{"formula": "boron nitride (BN)", "sg": "F-43m", "case": "N on the B site, spin state with total moment 1 μB for defect charge -1 and 0 μB for defect charge -2, metastable form of the defect at charge -1", "xc": "HISS + one-dimensional multiphonon theory with HSE06 coupling", "remark": "such values missed their lab check badly, and real capture can be far faster", "direct multiphonon capture cross-section at 300 K (electron capture at charge -1) [cm²]": 2.7e-19}